Calculated properties

formula; symmetry; system; functional; result
Mg3Pd3Ga2; Cmcm; -; PBEsol; Debye temperature Θ_D from the average sound velocity 241.4 K
r-TiAl2; -; substitutional Nb impurity at the Al site (next to 8 Al and 4 Ti), substitution level 1/16; BEEF-vdW; density of states within about 0.4 eV of the Fermi energy 0.530 states/eV per atom